DFT results

- triclinic HfZrGe$_{4}$ (P-1, triclinic): BEEF-vdW V/N 18.4 Å^3/atom
- Na7O2Br3 (I4/mmm): r²SCAN V/N 20.1 Å^3/atom
- orthorhombic Zr$_{3}$AuO (Cmcm, orthorhombic): r²SCAN E$_{surf}$ for the lowest-energy termination of the most easily formed face 1.57 J m-2, work function of the most stable termination of the lowest-energy surface 3.62 eV
- NiO/NiO/NiO/Ag(100) slab compressively strained by 0.5%: PBE electronic work function φ 4.20 eV, ordering energy 131 meV, film force per unit width 1.92 N/m, interface separation work (W$_{sep}$) 0.997 J m-2
- β-zinc molybdate: r2SCAN+D4 ΔH$_{f}$ -2.02 eV/atom; vs experimental value: ZnMoO4 (P-1): formation enthalpy = -1139.7 kJ/mol
- orthorhombic PtIrBrCl$_{7}$(001) surface (C222, orthorhombic): r2SCAN+rVV10 IP 7.29 eV
- K2PdO2 (Immm), (100) surface: r2SCAN+rVV10 IP 1.35 eV
- Fe5AlSi4 (Immm): r²SCAN V/N 10.3 Å^3/atom
- 10^19.1 cm⁻³ B-doped Si after growth at 1000 °C in 10^−2.5 bar of hydrogen followed by an anneal at 400 °C: r2SCAN (remark: an upper limit) compensating charge density (log10 of the value in cm⁻³) 12
- tetragonal Li$_{2}$Be$_{3}$S$_{4}$ (P-4m2, tetragonal): evGW0 calculated E$_{g}$ 4.29 eV
- trigonal yttrium oxyselenide (P-3m1, trigonal): HSE06 calculated E$_{g}$ 3.20 eV
- defect chalcopyrite zinc aluminum selenide(102) surface, atoms: as cut: r2SCAN+rVV10 ionization potential (semilocal DFT) 5.86 eV, semilocal EA 2.96 eV
- Lu2NiIr (Fm-3m): r²SCAN V/N 18.1 Å^3/atom
- hexagonal Zr$_{5}$Sn$_{4}$(11-22) surface (P6$_{3}$/mcm, hexagonal): r²SCAN surface energy γ 1.37 J m-2
- rhombohedral CoAuO$_{2}$ (R-3m, rhombohedral): r²SCAN bulk modulus B 214 GPa
- α-tantalum hemicarbide: r²SCAN average surface energy γ$_{avg}$ of the Wulff particle 2.84 J m-2, Wulff area fraction of the main facet family 75 %, flatness of the equilibrium crystal shape 1, elongation of the Wulff shape 1.01, particle sphericity from the Wulff construction 0.88, E$_{f}$ of a 5 nm nanoparticle -0.363 eV/atom